crystal & case & functional & bond length H-Zr (at the defect, 80-site cell, one k-point) [Å] \\
\hline
cubic scandium sesquioxide & hydrogen–zirconium complex (H$_{i}$–Zr$_{Sc}$), defect charge 0, C1 point symmetry & PBEsol at r²SCAN's lattice & 2.042 \\